| Formula | Symmetry | Case | Theory | Remark | Result |
|---|---|---|---|---|---|
| Nb2WMo | Pmmm | - | PET-OMAD-S (machine-learned potential) | - | Hill shear modulus 63.42 GPa; Young's modulus E in the Hill approximation 172.8 GPa; Poisson's ratio (Voigt–Reuss–Hill average) 0.363; longitudinal sound velocity v$_{l}$ (polycrystalline) 4.997 km/s; S-wave velocity of the polycrystalline material 2.320 km/s; elastic-constant Debye temperature T$_{D}$ 306.2 K |
| Mg2 Pd1 Zr1 | P4/mmm | - | SevenNet-0 (machine-learned potential) | doubtful: it relaxed to a cell whose proportions differ from the given one's by over 8% | E$_{form}$ -0.27 eV atom⁻¹ |
| Be2 Hg1 Mg1 Se4 | I$\bar{4}$ | - | PET-OMat-S (machine-learned potential) | - | C44 37.18 GPa; Poisson's ratio (Voigt–Reuss–Hill average) 0.286; longitudinal sound velocity v$_{l}$ (polycrystalline) 4.258 km/s; S-wave velocity of the polycrystalline material 2.330 km/s; elastic-constant Debye temperature T$_{D}$ 274.9 K |
| Hf2 N6 Ti3 Zr1 | C2/m | under 12 GPa pressure | TM | - | cell volume per atom 10.2 Å3/atom |
| ordered Mg$_{0.75}$Zn$_{0.25}$Se | Cmmm | - | DFT (PBEsol) | - | theoretical minimum direct band gap 0.642 eV |
| As6 Ga7 N1 | R3m | - | PBE0 | - | theoretical minimum direct band gap 0.190 eV |
| Au2AgZn | P4/mmm | - | HSE03 | - | theoretical VBM–CBM gap 0.00 eV |
| Ga1 In1 N4 Sc2 | R3m | under uniaxial strain of +2.4% in the [0001] direction | PBEsol on HSE06 bands with spin–orbit coupling | - | electron mobility averaged over all directions at 300 K 249.7 cm²/Vs; longitudinal electron mobility (parallel to stress, 300 K) 230.7 cm²/Vs; average μ$_{e}$ perpendicular to the stress direction at T = 300 K 259.2 cm²/Vs; direction-averaged hole drift mobility at 300 K 87.04 cm²/Vs; 300 K mobility of holes in the loading direction 14.12 cm²/Vs; μ$_{p}$ (⊥ stress, avg., 300 K) 123.5 cm²/Vs |
| Mg1 Ni1 | P4/mmm | - | HSE03 | doubtful | mean Fermi velocity ⟨v$_{F}$⟩ 9.809 10⁵ m/s |
| Ba1 Pd2 Sn1 | R$\bar{3}$m | - | AM05 | without LO-TO splitting | highest phonon wavenumber at q = 0 (without LO–TO splitting) 193 cm-1 |
| As1 C2 Se1 Zr4 | P$\bar{6}$m2 | - | DFT (r2SCAN) | - | theoretical VBM–CBM gap 0.00 eV |
| YAlSi | P-62m | - | DFT (r2SCAN) | doubtful | bulk resistivity at room temperature 98.9 micro-ohm cm |
| Nb1 Ni1 | P2$_{1}$/m | - | DFT (r2SCAN) | - | cell volume per atom 14.1 Å3/atom |
| AgCu4Sn | F-43m | - | DFT (LDA) | - | average DOS within approximately ±0.2 eV of the Fermi level 0.384 states/eV per atom |
| Sn2HfGeAs4 | Cm | - | PET-MAD-S 1.6 (machine-learned potential) | - | E$_{form}$ 0.01 eV atom⁻¹ |
| H1 I2 La1 | P6$_{3}$/mmc | - | DFT (LDA) | - | electron band mass 1.00 m0 |